Calculated properties

low-density non-crystalline InGaZnO₄ (mass density 5.24 g/cm³), Zn atom (with a share of the trapped electrons; neighbours O at 1.94 and 2.07 Å; nearest metal Ga at 2.51 Å; 1.57 Å from the defect) at an O vacancy (charge 0; the missing O was bonded to 1 In, 1 Ga and 1 Zn; nearest metals Zn at 1.6 Å, Ga at 1.8 Å, In at 2.5 Å, Zn at 2.6 Å and In at 3.1 Å) / DFT-r2SCAN (remark: not checked against measurements; a learned potential made the glass; with the core hole its sign may differ) / Zn 1s binding energy shift in the initial-state approximation, relative to the Zn mean in the pristine film: 0.97 eV / initial-state Zn 1s core-level shift (CLS) from the same atom's binding energy in the pristine structure: 0.46 eV